DFT results

We ran r2SCAN meta-GGA on Co4BeSi8 [Pm-3m] and found that its compression modulus is 200 GPa.